DFT results

Q: What does r2SCAN give for ordered SrZr0.5Ti0.5O3 (I4/m, tetragonal) (remark: doubtful: the cell and its end members may not have kept one structure)?
A: The mixing energy relative to SrTiO3 and SrZrO3 in the I4/mcm structure is 8.894 meV atom⁻¹.